Simulation summary

r2SCAN+SOC predicts that a neutral C interstitial in Sc5SbTe4 (I4/m) (30-atom cell, from the pure elements) (remark: doubtful: it includes the strain energy of another functional's geometry) has a defect formation energy of 1.58 eV. PBEsol gives the In_Ir[0] defect in tetragonal Ba3 In4 Ir4 (I-42m, #121) (33-atom cell, μ_i = μ_i(pure element)) a defect formation energy of 0.15 eV. r2SCAN predicts that the V_Ge[0] defect (next to 4 Sn) in tetragonal Ge5 Sn3 (P-4m2, #115) (Sn-rich limit, 32-atom supercell) has a defect formation energy of 1.94 eV. r2SCAN predicts that the V_Si[0] defect in rhombohedral Ba2 Pt1 Si1 (R3m, #160) (28-atom cell, μ_i = μ_i(pure element)) has a defect formation energy of 1.36 eV. optB88-vdW gives the v_Ti[0] defect (next to 2 Ge, 8 Si and 4 Ti) in monoclinic Ge1 Si7 Ti3 V1 (P2, #3) (36-atom cell, μ_i = μ_i(pure element)) (remark: doubtful: it includes the strain energy of another functional's geometry) a defect formation energy of 3.36 eV. vdW-DF2 predicts that the V_Cd[0] defect (site 3 of 3) in monoclinic Cd3 Mg1 O6 Zn2 (Pm, #6) (24-atom cell, μ_i = μ_i(pure element)) (remark: doubtful: it includes the strain energy of another functional's geometry) has a defect formation energy of 4.57 eV. PET-OMat-S (machine-learned potential) predicts that a neutral H interstitial in MgTa2N4 (Cmcm) (42-atom cell, from the pure elements) has a defect formation energy of -0.15 eV. HSE06 gives the Al_Pt[0] defect in rhombohedral Al4 Co1 Pt2 (R-3m, #166) (28-atom cell, μ_i = μ_i(pure element)) (remark: doubtful: it includes the strain energy of another functional's geometry) a defect formation energy of 4.08 eV. BEEF-vdW predicts that the V_Ti[0] defect in trigonal S6 Ti1 Zr2 (P-3m1, #164) (36-atom cell, μ_i = μ_i(pure element)) (remark: doubtful: it includes the strain energy of another functional's geometry) has a defect formation energy of 7.06 eV. PET-OMat-S (machine-learned potential) predicts that the V_Ge[0] defect in orthorhombic Cu3 Ge1 La2 (Fmmm, #69) (36-atom cell, μ_i = μ_i(pure element)) has a defect formation energy of 1.96 eV. PBEsol predicts that the Ti_Hf[0] defect in trigonal C2 Hf1 Ti3 (P-3m1, #164) (36-atom cell, μ_i = μ_i(pure element)) has a defect formation energy of 0.05 eV. r2SCAN+D3(BJ) predicts that the H_i[0] defect in orthorhombic Cl1 H2 Hg1 N1 (Pmma, #51) (40-atom cell, μ_i = μ_i(pure element)) (remark: doubtful: it includes the strain energy of another functional's geometry) has a defect formation energy of 0.54 eV.